Calculated properties

compound	theory	remark	result
interface between Ni₃Zn and a-HfSiO₄	r2SCAN with HSE06 band edges	a learned potential made the glass; doubtful	φBp 4.43 eV
a-Nb₀.₆Zr₀.₄O₂.₃ on top of 4H-SiC	r2SCAN with hybrid band edges	a learned potential made the glass	VBO (barrier for holes) 2.15 eV
interface between VSi and a-Al₂O₃	r2SCAN with HSE06 band edges	a learned potential made the glass; doubtful	φBp 4.13 eV
Au(100) deposited on Bi₂O₂Te(112), fit 4	r2SCAN+rVV10 with HSE06 band edges	this method failed a lab check: a barrier's change between two metals on one substrate	φBp 0.584 eV